Computed values

crystal; symmetry; case; theory; remark; formation energy E_f [eV]
tetragonal TiNi9Zn2; P4/mmm; neutral vacancy on the Ni sublattice (site 3 of 4), 48-atom simulation cell, with respect to the elemental phases; PBEsol; -; 1.57
tetragonal Ca2IrAgC; P4/mmm; neutral Xe interstitial, 30-atom simulation cell, with respect to the elemental phases; OFR2; doubtful: it includes the strain energy of another functional's geometry; 4.13
cubic Nb15In; Pm-3m; neutral N interstitial, in the niobium-rich limit, using a cell of 32 atoms; HSE06; doubtful: it includes the strain energy of another functional's geometry; -2.38
tetragonal Sc3As2Te; I4/mmm; neutral Sc self-interstitial, 30-atom simulation cell, with respect to the elemental phases; r2SCAN; -; 3.65